First-principles data

[HSE06] 4H-silicon carbide [P63mc], C vacancy neighboring a P substitutional on C, in its lowest form at each charge (remark: not checked against measurements): variation in defect formation energy with Fermi level at the top of the valence band, charge state +2, isotropic volume change of -1.5% = 212 meV, variation in defect formation energy with Fermi level at the top of the valence band, charge state +2, isotropic volume change of +1.5% = -217 meV, formation energy at -2% (001) biaxial strain relative to the unstrained crystal, charge state +2, Fermi level at the valence band maximum = 522 meV, formation energy at +2% (001) biaxial strain relative to the unstrained crystal, charge state +2, Fermi level at the valence band maximum = -293 meV, formation enthalpy change of the defect in charge state +2 with uniaxial loading along [100] to -1% strain, preferred orientation, Fermi energy at the valence-band edge = 116 meV, formation enthalpy change of the defect in charge state +2 with uniaxial loading along [100] to +1% strain, preferred orientation, Fermi energy at the valence-band edge = -85 meV